At the r2SCAN meta-GGA level, a cadmium-on-lead substitution (Cd<sub>Pb</sub>) in L12 UPb<sub>3</sub> (on 1 of 24 sublattice sites) (remark: not the ground state; doubtful: the cells may be in different spin or electronic states, so their differences needn't come from the stated change) shows a density of states N(E) averaged over approximately E<sub>F</sub> ± 0.4 eV of 0.846 states/eV per atom, a spin polarisation near the Fermi level of 38.14 %, a total spin magnetic moment of the cell of 22.4 μ_B and a maximum local spin moment of 2.647 μ_B.
At the HSE06 hybrid DFT level, Sc3In2Al (P4/mmm) shows a density of states N(E) averaged over approximately E<sub>F</sub> ± 0.4 eV of 0.587 states/eV per atom.
According to SevenNet-l3i5 (machine-learned potential), the (11-20) face of wurtzite cadmium(II) oxide (P6<sub>3</sub>mc, No. 186) (14.5 Å thick film) has a surface energy σ of 0.7 J m⁻². In the lab, CdO (Fm-3m) shows a mean surface energy of 0.5 J/m² (rough surface enthalpy from heat of dissolution of powder, heat of solution calorimetry).
According to HSE06 hybrid DFT, the (110) face of Cu<sub>2</sub>SiS<sub>3</sub> (Cmc2<sub>1</sub>, No. 36) (10.9 Å thick film) has a surface energy σ of 0.4 J m⁻².